First-principles data

MgSn2HgS4 in P2/m, on the lattice of MgSn2HgSe4 by HSE06 -> theoretical energy gap 0.00 eV
Ba4RhAsBr2 in P2/m by sX-LDA -> theoretical energy gap 0.82 eV
SnTe in R-3m, +1.5% equibiaxial strain in (0001) by HISS -> theoretical energy gap 0.00 eV [observed: unstrained SnTe (rock salt): band gap 0.18 eV (300 K, direct)]
Al2B3As3Sb2 in Imm2, external pressure of 16 GPa by HSE06 -> theoretical energy gap 0.00 eV